| formula | space group | theory | first-neighbor distance r(O–H) [Å] | first-neighbor distance r(At–O) [Å] | first-neighbor distance r(Zn–O) [Å] |
|---|---|---|---|---|---|
| AtHO<sub>4</sub>Zn | Cc | DFT-r2SCAN | 0.97 | 1.91 | 1.92 |